Calculated properties

| Crystal | System | Functional | Result |
|---|---|---|---|
| (1̄11)-oriented monoclinic HfO₂ with a hydroxylated surface holding 2.3 terminal OH, 2.3 bridged OH and 2.3 H₂O per square nanometre | N atom (bonded to 2 H and C, and to Hf of the surface; donating an H bond to O) of intact adsorbed aniline, adsorbed at a surface density of 0.76 × 10¹⁴ per cm² | r2SCAN+rVV10 | smallest bonded N–H distance 1.01 Å; max. N-H bond distance 1.02 Å; nitrogen–carbon bond length 1.42 Å; distance from adsorbate N to the bonded surface Hf atom 2.46 Å; donated H-bond length (H···O) 2.15 Å; height relative to the topmost heavy atom of the surface before adsorption 0.5 Å |
| transition state of the gas-phase abstraction Co(acac)2 + O → Co(CH3C(O)CHC(CH2)O)(acac) + OH | sextet path; acac: acetylacetonate | ωB97X-D3(BJ) | breaking C–H bond length 1.35 Å; order of the breaking carbon-hydrogen bond from Mayer analysis 0.54; length of the developing oxygen–hydrogen bond 1.31 Å; MBO(O···H) for the bond being formed 0.36 |